[r2SCAN-L] monoclinic Y2ScC (C2/c) (remark: doubtful: it includes the strain energy of another functional's geometry): formation energy referenced to the Immm phases of Y3C and Sc3C = 32.68 meV/atom